| Crystal | Symmetry | Theory | Result |
|---|---|---|---|
| LaHfPd$_6$ | P4/mmm | r2SCAN | elastic tensor component C$_{11}$ 224 GPa; elastic tensor component C$_{12}$ 107 GPa; elastic tensor component C$_{13}$ 111 GPa; elastic tensor component C$_{33}$ 217 GPa; elastic tensor component C$_{44}$ 67.3 GPa; elastic tensor component C$_{66}$ 74.5 GPa |
| TiMoCr4 | F-43m | r2SCAN | formation energy per atom 0.2 eV/atom |
| Ba$_3$Sr$_2$Al$_5$Sn | P$\bar{6}$m2 | r2SCAN | avg. Bader vol. (Ba) 31.6 Å^3; avg. Bader vol. (Sr) 21.6 Å^3; avg. Bader vol. (Al) 29.0 Å^3; avg. Bader vol. (Sn) 59.4 Å^3 |
| BiIn$_4$Te$_3$ | I4/mmm | r²SCAN+rVV10 | DOS at E$_F$ with SOC 0.36 per eV per atom |
| Hf$_4$ZnP | I422 | r2SCAN | mean interband ε″ (800–2500 nm) 34 |
| TlP$_3$O$_9$ | Cc | r²SCAN shifted to the HSE06 gap | static refractive index n(0) 1.65; electronic part of the relative permittivity (ε$_{el}$) 2.73; real part of the complex refractive index at 589 nm 1.67; static electronic birefringence 0.015; optical birefringence at 589 nm 0.018; Abbe number 46 |
| CaNiGeSi$_2$ | I4mm | r2SCAN | worst-axis ρ$_{0λ}$ 20.8 ×10⁻¹⁶ Ω m² |
| AgS2 | Cc | r2SCAN | Pugh ratio (K/G) 3.02; P-wave velocity V$_P$ 3.31 km s⁻¹; shear-wave speed c$_s$ 1.59 km s⁻¹; Debye sound velocity v$_D$ 1.79 km s⁻¹; Debye temperature T$_D$ 191 K; glass limit of κ$_{lat}$ 0.46 W/mK |
| Nb$_6$VGa | Pm$\bar{3}$ | r2SCAN | small-sphere absorption in water over the 400–700 nm range 12 μm²/μm³; small-sphere absorption in water over the 700–1350 nm range 3.0 μm²/μm³ |
| ordered YGa$_{4.5}$Al$_{0.5}$ | P4/mmm | r2SCAN | optical reflectivity R at 450 nm 79 %; optical reflectivity R at 550 nm 79 %; optical reflectivity R at 633 nm 79 %; optical reflectivity R at 650 nm 79 % |
| LiBa$_3$IrO$_6$ | C2/c | HSE06 | maximum absolute site-projected moment within Ir spheres 0.89 Bohr magnetons; maximum absolute site-projected moment within O spheres 0.19 Bohr magnetons |
| NiCr$_3$S$_6$ | R$\bar{3}$ | r2SCAN | worst-axis ρ$_{0λ}$ 35.8 ×10⁻¹⁶ Ω m²; charge-current spin polarization P$_j$ 7 % |